With HSEsol, we obtain for the (010) face of monoclinic wolframite-type CuWO4 (11.0 Å film) (remark: not the ground state) an E_vac − E_CBM of 6.51 eV.
With hybrid DFT (HSE06), we obtain for the (11-20) face of Ce2O2S [P-3m1, no. 164] (7.8 Å film) (remark: doubtful) an E_vac − E_CBM of 1.65 eV.
Calculations on the (010) face of SnSi6C [Cm, no. 8] (5.5 Å film) with HSEsol yield an E_vac − E_CBM of 4.80 eV.
Calculations on the (11-20) face of Mg2Zn3Se4Te [R3m, no. 160] (6.2 Å film) with WC yield an E_vac − E_CBM of 3.32 eV.